WC run on hexagonal Ti₃Sn, Pt-on-Sn substitution, x_Pt = 16.7% (remark: doubtful: the average over energy may be far from the value at the Fermi level itself, and can even change the other way) finished: DOS near EF (about ±0.4 eV) = 1.274 states/eV per atom
DFT (r2SCAN) run on tetragonal Ta-Ti-Mo-Al compound TaTiMo₂Al₁₂ (space group I4/mmm), neutral Mo vacancy, 32 atoms/cell finished: mean outward relaxation of the nearest neighbours around the defect = -0.030 Å, largest displacement of a host atom = 0.102 Å
DFT (PBEsol) run on orthorhombic Co₆HfZr₂Si₆ (cobalt hafnium zirconium silicide) (space group Fmmm) finished: cell volume per atom = 13 Å³/atom
DFT (r2SCAN) run on tetragonal BaPd₂P₄ (barium palladium phosphide) (space group I4/mmm), (100)-oriented surface, 13.6 Å thick layer finished: γ_surf = 0.6 J/m2
DFT (PBEsol) run on cubic NaCaCoH₆ (sodium calcium cobalt hydride) (space group F-43m), (110)-oriented surface, 9.8 Å thick layer finished: ionization potential (IP) = 4.6 eV
DFT (r2SCAN) run on orthorhombic lead dioxide (PbO₂) (space group Pnma), (100)-oriented surface, 16.3 Å thick layer finished: average nearest-neighbor distance = 2.198 Å, slab thickness between the outermost nuclei = 14.29 Å, minimum atomic pair distance r_min = 2.164 Å
DFT (r2SCAN) run on monoclinic Cu-Ti compound Cu₈Ti₃ (space group C2/m) finished: average distance d_avg from Ti to the 12 nearest atoms = 2.635 Å
PET-OMat-S (machine-learned potential) run on trigonal Pd-Au compound Pd₂Au₇ (space group P-31m), Ni-on-Au substitution (next to 6 Au and 6 Pd), substituted fraction x = 1/21 finished: substitution energy = 0.6 eV